Formula; Symmetry; Theory; Result
PbNdO2I; Cmcm; GGA-PBE; "density 7.11 g/cm³; formation energy ΔEcp relative to the most competing phases 66 meV/atom"
diplatinum silicide; Fm3̄m; r²SCAN; total magnetic moment per atom 0.00 Bohr magnetons per atom
RuNa₂SbO₆; R3̄; r²SCAN; formation energy -1.60 eV atom⁻¹
MnKI₃; Pnma; r2SCAN+U; formation energy -1.19 eV atom⁻¹